Simulation summary

Q: What does rev-vdW-DF2 give for Li₂ZrCl₆ in R3̄, #148?
A: The heat of formation is -2.04 eV atom⁻¹.

Task: estimate the HSE result for ZrV₂GaN in Cmcm, #63.
Answer: heat of formation -0.81 eV atom⁻¹

Q: What does r²SCAN give for ZrMoZn₄ in F4̄3m, #216?
A: The heat of formation is -0.23 eV atom⁻¹.

Task: estimate the SevenNet-l3i5 (machine-learned potential) result for NiAg₃In₂ in P2/m, #10.
Answer: heat of formation -0.01 eV atom⁻¹